unfunctionalized AlN(10-10), ordered monolayer of the phosphonic acid C11H26NO3P (R-PO(OH)2 → RPO3H* + H*, R = 11-aminoundecyl, H* on a surface anion) by BEEF-vdW on rev-vdW-DF2 geometries (remark: this kind of calculation missed its lab check; at one density or more, protons moved, so the layer isn't quite the equation's product; at one density or more, the molecules pull a cation off the surface, and may etch it) → packing density with the lowest energy per molecule among 2.59, 3.24 and 4.32 3.24 molecules/nm²
reaction of the silicon oxynitride model cluster Si(OSiH3)3-NHSiH3 with aqueous H2F3⁻ to break the Si–N bond, 3 additional explicit water molecules, 1 M etchant, associative mechanism by LC-ωPBE-D3(BJ)/SMD//B3LYP-D4 (remark: this method missed its lab check; the change with temperature is unreliable; ωB97M-V's Si-N barriers are far below those from measured etch rates) → log₁₀(k_TST/s⁻¹) per bond (80 °C, [etchant] = 1 M) 2.3
boron at the Σ11 (113)[1-10] symmetric tilt boundary of body-centered cubic W, most stable site, solute coverage of 1 atom per 1.00 nm² by r²SCAN → nearest W neighbour distance from the B solute 2.23 Å, Bader partial charge of the B impurity atom -1.26 e, V_Voronoi of the B solute 10.8 Å3
amorphous SiO2 with a free OH coverage of 1.4 per nm², reaction Si* + 2 AlCl3(g) → [2 Al in Si's place, with 2 Cl adsorbed]* + SiCl4(g) at a top Si atom (originally bonded to 4 O), cell area 1.45 nm² by HSE06-D3(BJ)//r²SCAN+rVV10 (remark: not checked against measurements; a state may be metastable; another Si also takes a fifth neighbour, which the equation doesn't show; one patch of a glass that a learned potential made; the site is in a strained three-membered ring; the surface is metastable, as it has a lower form) → reaction energy for the conversion step -2.61 eV
hydrogen loss from adsorbed CH3N(CH2)CHC(CH2)O (CH3N(CH2)CHC(CH2)O* → CH3N(CH)CHC(CH2)O* + H*) on the Ni/Si-terminated NiSi(010) slab with bulk axes b < a < c by r²SCAN+rVV10//rev-vdW-DF2 (remark: the same calculation in rev-vdW-DF2 missed its lab check) → activation energy from the adsorbed reactant 1.37 eV
(-111) face of bare monoclinic ZrO2, ordered monolayer of the alcohol C4H10O (R-OH → RO* + H*, R = butyl, H* on a surface anion), areal density 2.25 nm⁻², 1-molecule supercell by optB88-vdW on rev-vdW-DF2 geometries (remark: not checked against measurements) → energy change per molecule on reaction of the gas with the uncoated surface (negative if energy is released) -1.91 eV
gaseous SiF4(PMe3), name: tetrafluoro(trimethylphosphine)silicon by binary-encounter-Bethe (BEB) theory on G0W0 levels//ωB97X-D3(BJ) (remark: not checked against measurements) → total electron impact ionisation cross-section at 100 eV 18.8 Å², total electron impact ionisation cross-section at 200 eV 15.9 Å², total electron impact ionisation cross-section at 500 eV 9.82 Å², total electron impact ionisation cross-section at 1000 eV 6.08 Å²
DB_As (back bonds to two Ga and one In) near the interface of Al2O3 with (110)-oriented In0.5Ga0.5As, 1.0 Å into the In0.5Ga0.5As from interface 1, the upper (110) face of In0.5Ga0.5As against Al2O3, total charge 0, reaction: among the atoms of As• + HF, a step that breaks As-H and forms As-H by r²SCAN+rVV10 + transition-state theory with a kT/h prefactor (remark: one path at one site in one model; a more direct path may be much lower; not checked against measurements) → log10 of the reverse-reaction rate per second with zero-point vibrational energy correction, 125 °C -14.4, log10 of the reverse-reaction rate per second with zero-point vibrational energy correction, 400 °C -3.0
amorphous In-Ga-Zn oxide (In:Ga:Zn = 3:1:2), O atom (bonded to 4 In; 2.75 Å from the defect) at an O vacancy (charge +2; the missing O was bonded to 4 In; nearest metals In at 2.3 Å, In at 2.4 Å, In at 2.5 Å, In at 2.6 Å and Ga at 3.5 Å) by HSE06 on r²SCAN geometries (remark: such values missed their lab check; a learned potential made the glass) → ¹⁷O C_Q -2.02 MHz
near-interface Ga vacancy with 2 added H in an amorphous Al2O3/amorphous InGaZnO4 stack, a-InGaZnO4 side of interface 1, d = 2.2 Å by HSE06 (remark: one site in one model; an unsure charge correction; the passivant doesn't stay bonded at the defect; includes a wider rearrangement of the stack; not checked against measurements) → passivation energy gain relative to 2 free H atoms (positive = bound), for charge -1 both with and without the added atoms 8.75 eV, passivation energy gain relative to 2 free H atoms (positive = bound), for the Fermi level at EC in a-InGaZnO4 7.33 eV
Ag substituting for Al at the Σ5 (310)[001] symmetric tilt grain boundary in CsCl-type RhAl, one solute atom per 0.84 nm² by r²SCAN (remark: not checked against measurements) → change in ideal work of separation per segregant atom, Rice-Wang thermodynamic model, segregant remaining at its as-fractured site (negative if embrittling) 0.10 eV, work of separation with solute minus that without, per area (solute not moved to another surface site after cleavage) 0.02 J/m2, solute segregation energy to the free surface of RhAl, substitutional bulk reference, no migration to another surface site after cleavage (negative favours segregation) -0.52 eV
an O vacancy with added N near the interface of amorphous Al2O3 on amorphous InGa3Zn2O8, 5.2 Å into the amorphous Al2O3 from interface 1 by HISS (remark: one site in one model; shallow levels aren't counted; the defect moves or rebonds away from this site; includes a wider rearrangement of the stack; a more oxidized form may be more stable) → stable charge state q at EF = EV (amorphous InGa3Zn2O8) 5 e
wurtzite GaN (space group P63mc), interstitial Rh, charge +1, spin 1, about C3v symmetry, nucleus: Ga with 4 N at 1.94 to 1.96 Å, 3.95 Å from the atom with the most spin, mean of 3 alike by PBEsol on HSE06 geometries (remark: the isotropic part lacks core polarization) → A_iso(⁶⁹Ga) 30.7 MHz, Ga-69 dipolar hyperfine constant A_dip (A∥ = A_iso + 2A_dip) 2.72 MHz
monoclinic HfO2(-111) hydroxylated to 2.3 bridged and 2.3 terminal OH groups/nm², C atom (bonded to O and 3 C) of intact adsorbed tBuOH, surface concentration Γ = 0.76 nm⁻² by r²SCAN ΔSCF on r²SCAN+rVV10 geometries (remark: its lab check passed, but had no case like this) → C 1s BE (vs. E_vac of the adsorbate-free surface, one-point calibration to experiment) 291.91 eV
tetragonal IrO2 (iridium dioxide) (space group #136), Rh_{i} defect by PBEsol on r²SCAN geometries (remark: not checked against measurements) → solution energy of Rh relative to bulk Rh 5.16 eV
amorphous Hf2Si2O5N2, reaction Hf-N + H2 → Hf-H + H-N of one molecule with one Hf-N bond, at one 2.22 Å bond picked as typical, with the attacked Hf bonded to 3 O and 4 N, and the leaving N to 4 Hf at angles of 94°, 112° and 113° to the bond, in the product by r²SCAN+rVV10 (remark: a learned potential made the glass; other bonds change too; the attacked bond doesn't fully break) → d(Hf–N) between the attacked and leaving atoms 2.43 Å, distance between the attacked Hf and the attacking H of the molecule 2.11 Å, distance between the attacking H of the molecule and the transferred H 3.15 Å, distance between the leaving N and the transferred H 1.06 Å
otherwise H-covered Si(001)-2×1, band of the Ge-Si stretch of SiH3 bonded to Ge (one mode per cell) at the reacting site after the step Si2H6(g) → SiH3* + SiH3* (at neighbouring atoms of two dimers in one row (bare Si and bare Ge)), 2.4 nm² cell by PBEsol (remark: the product may have lower forms; less sure, as it couples to atoms that were held) → wave number (harmonic) 341 cm⁻¹
ferroelectric Pca2_1 Hf0.5Zr0.5O2(001) film sandwiched between N-terminated TiN(111) electrodes under short-circuit conditions, 8 cation planes thick, ordered alloy, rock-salt TiN strained to fit the film, abrupt single-domain model, polarization counted from cubic fluorite, with 1/2 O added for each outermost cation at its top interface by RPBE on r²SCAN+rVV10 geometries (remark: not checked against measurements; an electrode reconstructed) → Δ[(φn,top + φn,bottom)/2] between polarization states (up − down) -1.25 eV, [E(P↑) − E(P↓)]/A 0.12 J/m2
isolated Si adatom on an unsupported MoSi2N4 monolayer by HSE06 (remark: not checked against measurements) → formation energy when neutral (from diamond-structure Si) 4.07 eV
amorphous hydrogenated silicon carbonitride (a-SiCN:H) containing 21 at.% hydrogen (Si46N32C26H28 model), reaction Si-H + HCl → Si-Cl + H2 of one molecule with one Si-H bond, at one 1.49 Å bond picked as typical, with the attacked Si bonded to 1 H, 1 N and 2 C, and the leaving H to 1 Si, with the molecule beside it, before it reacts by r²SCAN+rVV10 (remark: the glass is a bond-switching model; other bonds change too) → d(Si–H) between the attacked and leaving atoms 1.47 Å, distance of the molecule's chlorine atom from the attacked silicon atom 3.63 Å, interatomic distance between the reacting molecule's Cl and the migrating H 1.29 Å, H···H separation (leaving atom to transferred atom) 2.13 Å
the reaction MoOCl4* → MoOCl3* + Cl* on Mo(110) precovered with 14.3 Al per nm², 1.12 nm² cell by r²SCAN+rVV10//rev-vdW-DF2 (remark: the same calculation in rev-vdW-DF2 missed its lab check on clean surfaces' barriers; it may split as it lands) → activation energy from the adsorbed reactant 0.40 eV
aqueous-phase rupture of the Si–O linkage by H2O in tin silicate modeled as the cluster SiF3-OSn(OH)3, neat H₂O, associative path, 3 added explicit H₂O by PBE0-D3(BJ)/SMD//B3LYP-D4 (remark: this method missed its lab check; includes the metal's uptake of water; the metal may hold too few waters; forms with a further bridge, which can be much lower, were left out) → Gibbs free energy of the reactant complex relative to the separated reactants at 25 °C -39.1 kJ/mol, ΔG_TS1 relative to the sum of the isolated reactants (Si–O bond making, T = 25 °C) -5.6 kJ/mol, ΔG of the first intermediate (adduct) vs. separated reactants at 25 °C -13.2 kJ/mol, Gibbs free energy of the second intermediate (adduct) relative to the separated reactants at 25 °C -28.9 kJ/mol, TS3 Gibbs energy vs. free reactants (2 H transfers, 25 °C) -1.0 kJ/mol, Gibbs energy of the third reaction intermediate (adduct) minus the summed Gibbs energies of the individual reactants at 25 °C -20.2 kJ/mol
substrate-free HfO2 film with a thickness of 6 cation layers, cut parallel to the (010) plane of the polar Pca21 crystal, polar axis c, 2×1 cell, bare, doped with 1 Si for Hf per 53 Å² cell, dopants in the outermost cation layer at the face with the higher vacuum level before doping by r²SCAN+rVV10 (remark: not checked against measurements; the k-mesh can miss a band edge) → ionisation energy at the face with the higher vacuum level before doping 7.98 eV, ionisation energy at the face with the lower vacuum level before doping 8.12 eV, electron affinity at the face with the higher vacuum level before doping 3.60 eV, electron affinity at the face with the lower pre-doping vacuum level 3.74 eV, calculated band gap Eg (counting any surface states) 4.38 eV
4H-SiC (space group P63mc), Al on C's site, 4H polytype, hexagonal (h) C site, charge +4, 1 unpaired electron, Al relaxed off the site, like an interstitial beside a vacancy, no free-carrier scattering, averaged over directions by PBEsol (partly with r²SCAN force constants) + T-matrix and Boltzmann transport (remark: the same calculation in r2SCAN missed its lab check on dopants that give free carriers; the defect's scattering is probably a little low; leaves out scattering by the defect's spin or reorientation; rough, as its electronic state depends on the k-points; sensitive to a small gap between the defect's levels) → lattice thermal conductivity at 300 K for a defect concentration of 1 × 10¹⁷ cm⁻³ 420 W/(m K), κph (T = 300 K, n_def = 1 × 10¹⁸ cm⁻³) 385 W/(m K), kL (300 K, defect conc. 1e19 cm⁻³) 265 W/(m K), phonon thermal conductivity at 300 K and a defect density of 1 × 10²⁰ cm⁻³ 118 W/(m K)